First-principles data

MACE-MPA-0+D3(BJ) (machine-learned potential) run on Bi₄Cl₄SSe₃ (Pm, no. 6) finished: θD from the mean sound velocity = 142.3 K
SevenNet-l3i5 (machine-learned potential) run on molybdomenite (O₃PbSe) finished: formation energy from the elements = -1.04 eV atom⁻¹ [experiment: formation enthalpy = -532.08 kJ/mol (single crystal, 298 K, solution calorimetry)]